Simulation summary

formula, space group, case, method, remark, "initial-state term of ΔEB(Be 1s) (reference: Be on the Ga site, defect charge -1) [eV]", final-state contribution to the Be 1s core-level shift relative to Be on the Ga site in charge state -1 [eV]
monoclinic gallia, -, "calcium substitutional on gallium paired with a beryllium substitutional on gallium, charge 0, on the Ga site with 4 O at 1.84 to 1.87 Å and the Ga site with 6 O at 1.94 to 2.08 Å, atom: Be with 4 O at 1.57 to 1.72 Å, part of the defect", r2SCAN ΔSCF, "such values missed their lab check, which had only other elements; functionals differ on Be's initial-state shifts", 0.86, 0.09
wurtzite GaN, P63mc, "Be on Ga's site next to interstitial Be, charge +1, atom: Be with 3 N at 1.59 to 1.77 Å and 1 Be at 1.90 Å, part of the defect", r2SCAN ΔSCF, "such values missed their lab check, which had only other elements; functionals differ on Be's initial-state shifts", 1.43, 0.09